Simulation summary

Q: What does r2SCAN give for a (110) slab of Ge1 Ni1 Ru2 Si2 [P4/mmm] (6.3 Å film)?
A: The average nearest-neighbor distance ⟨d$_{NN}$⟩ is 2.444 Å, the distance between the top and bottom atomic planes of the slab is 4.981 Å and the minimum atomic pair distance r$_{min}$ is 2.357 Å.

Task: estimate the r2SCAN-L result for Al1 Ga1 K4 Li2 P4 [I222].
Answer: average volume per atom 22.7 A^3/atom

Task: estimate the PET-MAD-S 1.6 (machine-learned potential) result for Mo2 O6 W1 [P4$_{2}$/mnm].
Answer: average volume per atom 11.0 A^3/atom

Task: estimate the r2SCAN result for a (0001) slab of Pt3 V1 [P6$_{3}$/mmc] (8.9 Å film).
Answer: average nearest-neighbor distance ⟨d$_{NN}$⟩ 2.656 Å, distance between the top and bottom atomic planes of the slab 6.706 Å and minimum atomic pair distance r$_{min}$ 2.654 Å

Task: estimate the MS1 result for a (10$\bar{1}$1) slab of Ag2 Au1 La6 [P$\bar{3}$m1] (8.5 Å film) (remark: doubtful: it includes the strain energy of another functional's geometry).
Answer: surface energy γ 0.77 J/m^2

Q: What does r2SCAN+D3(BJ)-ATM give for Au1 Cu1 [I4$_{1}$/amd]?
A: The DOS near E$_{F}$ (about ±0.2 eV) is 0.270 states/eV per atom and the mean Fermi speed is 11.84 10⁵ m/s.

Task: estimate the r2SCAN+D3(BJ) result for Hf1 S6 V1 Zr1 [P312].
Answer: DOS near E$_{F}$ (about ±0.2 eV) 0.507 states/eV per atom, spin polarization ratio near the Fermi energy 98.10 % and maximum site-projected spin moment 1.220 Bohr magnetons

Q: What does LDA give for a (11$\bar{2}$0) slab of Cl2 I1 K3 [P$\bar{3}$m1] (6.9 Å film)?
A: The calculated E$_{g}$ (direct) is 3.219 eV.

Task: estimate the PBEsol result for Mn15VB16 [P1].
Answer: DOS near E$_{F}$ (about ±0.4 eV) 0.742 states/eV per atom, spin polarization ratio near the Fermi energy 25.97 % and maximum site-projected spin moment 1.558 Bohr magnetons

Q: What does MACE-MPA-0 (machine-learned potential) give for a (11$\bar{2}$0) slab of NiAs-type NbS [P6$_{3}$/mmc] (8.1 Å film)?
A: The surface energy γ is 0.90 J/m^2.

Q: What does HSE06 give for Sr2TiRuO6 [P4/mmm] (remark: doubtful: a missing or small moment may come from starting with too little spin, or none)?
A: The calculated E$_{gap}$ is 0.00 eV.

Q: What does WC give for a (10$\bar{1}$0) slab of Ag1 Cr1 Te2 [R$\bar{3}$m] (3.4 Å film)?
A: The WF is 4.98 eV.

Q: What does HSE06 give for a neutral O interstitial in Cd5S2Se3 [C2] (40-atom cell)?
A: The calculated widest band gap in the vicinity of the Fermi level is 1.551 eV and the calculated E$_{gap}$ (HOMO-LUMO) is 1.551 eV.

Task: estimate the BEEF-vdW result for a (010) slab of As2 Ni5 [Ibam] (11.2 Å film).
Answer: DOS near E$_{F}$ (about ±0.2 eV) 0.658 states/eV per atom

Q: What does HSE06 give for a (001) slab of Ca1 In1 Mg1 [Pnma] (4.4 Å film) (remark: doubtful: it includes the strain energy of another functional's geometry)?
A: The surface energy γ is 0.74 J/m^2.

Q: What does PBEsol give for the Va$_{Al}^{×}$ defect (site 1 of 3) in Al5 As6 In1 [R3] (24-atom cell, from the pure elements)?
A: The formation enthalpy is 3.80 eV.

Q: What does HSE06 give for a neutral In-on-La antisite in LaYInGa [P4mm] (32-atom cell)?
A: The DOS near E$_{F}$ (about ±0.4 eV) is 0.454 states/eV per atom.

Task: estimate the r2SCAN result for a (001) slab of Mo1 O6 Sn2 [P4$_{2}$/mnm] (14.6 Å film).
Answer: DOS near E$_{F}$ (about ±0.2 eV) 0.114 states/eV per atom, spin polarization ratio near the Fermi energy 41.36 % and maximum site-projected spin moment 1.177 Bohr magnetons

Q: What does r2SCAN+D3(BJ) give for a (100) slab of Ir1 O3 Sr2 [Immm] (7.3 Å film)?
A: The WF is 2.35 eV.

Task: estimate the LDA result for the Mg$_{In}$ defect (next to 2 As and 2 P) in As2 In5 P2 Sb1 [Cm] (1 in 15) (remark: doubtful: it includes the strain energy of another functional's geometry).
Answer: ΔE$_{sub}$ -0.17 eV

Task: estimate the HSEsol result for the (101) surface of Hf5Ru4Zn [P4/mmm] (12.6 Å film) (remark: doubtful: it includes the strain energy of another functional's geometry).
Answer: surface energy γ 3.00 J/m^2

Q: What does PBEsol+DMFT give for a (001) surface slab of P4 V1 (about 8 Å thick, with As for the outermost P)?
A: The largest lasting magnetic moment of any d shell in the paramagnetic regime is 0.852 Bohr magnetons, the maximum equal-time d-shell moment is 2.035 Bohr magnetons and the quasi-particle mass in units of the bare band mass is 1.829.

Task: estimate the r2SCAN result for Zn8AgSe9 [P1] (close pair).
Answer: energy of the pair relative to the two isolated defects -0.221 eV

Task: estimate the r2SCAN result for the Sn$_{Pd}^{×}$ defect (11-fold site) in Pd5 Se1 Sn1 [P4/mmm] (28-atom cell).
Answer: mean outward relaxation of the nearest neighbours around the defect 0.006 Å and max. displacement of host atoms 0.389 Å

Q: What does HSE06 give for a (100) slab of Mo1 Ta1 [C2/m] (11.9 Å film)?
A: The WF is 3.87 eV.

Task: estimate the DD-RSH-CAM result for the Bi$_{Te}$ defect (next to 1 Cd, 1 Hg and 2 Mg) in Cd1 Hg1 Mg2 Te4 [Amm2] (1 in 16) (remark: doubtful: a missing or small moment may come from starting with too little spin, or none).
Answer: calculated widest band gap in the vicinity of the Fermi level 1.100 eV, calculated E$_{gap}$ (HOMO-LUMO) 0.000 eV, net μ$_{spin}$ per cell 0.000 Bohr magnetons and maximum site-projected spin moment 0.000 Bohr magnetons

Task: estimate the PBEsol+DMFT result for Co2 Cr1 Fe1 [I$\bar{4}$m2].
Answer: largest lasting magnetic moment of any d shell in the paramagnetic regime 0.743 Bohr magnetons, maximum equal-time d-shell moment 2.070 Bohr magnetons and quasi-particle mass in units of the bare band mass 1.736

Task: estimate the r2SCAN result for the Ge$_{Al}$ defect (next to 6 Al and 6 Rh) in Al5 Rh2 [P6$_{3}$/mmc] (1 in 20).
Answer: DOS near E$_{F}$ (about ±0.4 eV) 0.217 states/eV per atom

Task: estimate the r2SCAN+rVV10 result for the (111) surface of Rb2MnI6 [Fm-3m] (6.4 Å film).
Answer: surface energy γ 0.15 J/m^2

Q: What does HISS give for Mo2P3As [Cm]?
A: The DOS near E$_{F}$ (about ±0.4 eV) is 0.119 states/eV per atom.

Task: estimate the N12 result for Sn substituting for Al in Au8Ag3Al2 [Cmmm] (1 in 4).
Answer: DOS near E$_{F}$ (about ±0.4 eV) 0.321 states/eV per atom

Task: estimate the N12-SX result for a (100) slab of Ga2 Po1 Se4 [I4/m] (11.3 Å film).
Answer: ionization potential 6.04 eV